Calculations on NaLaAuBi [F-43m] with MGGAC yield a hole mass (harmonic mean over directions) of 0.446 m_e.
Calculations on cubic Cs2HgSe [Fm-3m] with WC (remark: doubtful) yield a hole mass (harmonic mean over directions) of 1.020 m_e.
With WC, we obtain for tetragonal Na2LiAlI4 [I4/mmm] a hole mass (harmonic mean over directions) of 0.155 m_e, a shear modulus (Hill average) of 9.51 GPa, a Young's modulus (Hill average) of 24.46 GPa, an elastic constant C11 of 44.84 GPa and an elastic constant C12 of 5.06 GPa.
Calculations on Zn5S4Se [Imm2] with DFT (PBEsol) yield a hole mass (harmonic mean over directions) of 0.362 m_e, a shear modulus (Hill average) of 33.44 GPa, a Young's modulus (Hill average) of 87.46 GPa, a Poisson's ratio (Hill average) of 0.308 and a longitudinal speed of sound in a polycrystal of 5.185 km/s.
With DFT (PBEsol), we obtain for tetragonal SrBe2As2 [I4/mmm] a hole mass (harmonic mean over directions) of 0.159 m_e.
Calculations on Al5AsSb4 [I-4] with r2SCAN meta-GGA yield a hole mass (harmonic mean over directions) of 0.215 m_e.
Calculations on tetragonal MgHgZn2Te4 [I-42m] with HSE06 hybrid DFT yield a hole mass (harmonic mean over directions) of 0.267 m_e, a shear modulus (Hill average) of 18.38 GPa, a Young's modulus (Hill average) of 48.22 GPa, an elastic constant C11 of 57.41 GPa, an elastic constant C12 of 34.40 GPa and an elastic constant C13 of 35.10 GPa.
Calculations on monoclinic Cu2Al2SeSTe2 [C2] with DFT (PBEsol) yield a hole mass (harmonic mean over directions) of 0.304 m_e, a shear modulus (Hill average) of 27.91 GPa, a Young's modulus (Hill average) of 73.54 GPa, a Poisson's ratio (Hill average) of 0.317 and a longitudinal speed of sound in a polycrystal of 4.598 km/s.
With r²SCAN+D3(BJ)-ATM, we obtain for tetragonal Rb4OBrI [I4mm] (remark: doubtful) a hole mass (harmonic mean over directions) of 1.310 m_e.
Calculations on tetragonal Cs2TeBr4I2 [I4/mmm] with r2SCAN meta-GGA yield a hole mass (harmonic mean over directions) of 1.131 m_e.
Calculations on monoclinic Pb4Te2BrCl3 [Cm] with MS-B86bl yield a hole mass (harmonic mean over directions) of 0.905 m_e.
Calculations on LiClF2 [C2/m] with DFT (PBEsol) yield a hole mass (harmonic mean over directions) of 1.339 m_e.
With r2SCAN meta-GGA, we obtain for monoclinic K2NaLiCu4Se4 [C2/m] a hole mass (harmonic mean over directions) of 0.216 m_e and a highest zone-centre vibration of the computed cell of 229.9 cm⁻¹.
With WC, we obtain for K2TiH6 [P-62m] a hole mass (harmonic mean over directions) of 2.801 m_e, a shear modulus (Hill average) of 27.43 GPa, a Young's modulus (Hill average) of 67.42 GPa, an elastic constant C11 of 78.67 GPa and an elastic constant C12 of 27.18 GPa.
Calculations on LaYBi2O4Se2 [Amm2] with DFT (PBEsol) yield a hole mass (harmonic mean over directions) of 0.654 m_e, a shear modulus (Hill average) of 35.03 GPa, a Young's modulus (Hill average) of 91.87 GPa, a highest zone-centre vibration of the computed cell of 540.6 cm⁻¹, an energy of mixing from LaBiO2Se and YBiO2Se in the I4mm structure of 2.235 meV/atom and a Poisson's ratio (Hill average) of 0.311.
With DFT (PBEsol), we obtain for monoclinic Mg2Nb2O7 [C2/m] a hole mass (harmonic mean over directions) of 1.539 m_e, a shear modulus (Hill average) of 33.15 GPa, a Young's modulus (Hill average) of 90.17 GPa, a Poisson's ratio (Hill average) of 0.360 and a longitudinal speed of sound in a polycrystal of 6.248 km/s.
Calculations on monoclinic Cu2In2STeSe2 [C2] with HISS+SOC yield a hole mass (harmonic mean over directions) of 0.277 m_e and an energy of mixing from Cu2In2SSe3 and Cu2In2STe3 in the C2 structure of 6.051 meV/atom.
Calculations on monoclinic MgCd2Zn3Te6 [Cm] with DFT (PBEsol) yield a hole mass (harmonic mean over directions) of 0.206 m_e, a shear modulus (Hill average) of 17.29 GPa, a Young's modulus (Hill average) of 45.83 GPa, a Poisson's ratio (Hill average) of 0.325 and a longitudinal speed of sound in a polycrystal of 3.504 km/s.
Calculations on rhombohedral SrZnC2O6 [R-3] with DFT (PBEsol) yield a hole mass (harmonic mean over directions) of 2.517 m_e, a shear modulus (Hill average) of 31.37 GPa, a Young's modulus (Hill average) of 84.65 GPa, an elastic constant C11 of 177.2 GPa and an elastic constant C12 of 87.96 GPa.
With r²SCAN+SOC, we obtain for BaGa2Se2Te2 [Cccm] a hole mass (harmonic mean over directions) of 0.549 m_e.
With DFT-LDA, we obtain for rhombohedral GeSbS3 [R-3] (remark: doubtful: the gap is so narrow that the bands may be inverted) a hole mass (harmonic mean over directions) of 0.305 m_e.
With TASK, we obtain for rhombohedral CsKNaAu3Bi2 [R3m] (remark: doubtful) a hole mass (harmonic mean over directions) of 0.381 m_e.
With r²SCAN+rVV10+SOC, we obtain for tetragonal Ga4PAs2Sb [I-4] a hole mass (harmonic mean over directions) of 0.113 m_e.
With DFT (PBEsol), we obtain for triclinic Ga2AsPS6Se2 [P1] a hole mass (harmonic mean over directions) of 0.719 m_e, a shear modulus (Hill average) of 14.40 GPa, a Young's modulus (Hill average) of 35.32 GPa, a highest zone-centre vibration of the computed cell of 539.0 cm⁻¹, an energy of mixing from GaAsS3Se and GaPS3Se in the P1 structure of 0.975 meV/atom and a Poisson's ratio (Hill average) of 0.227.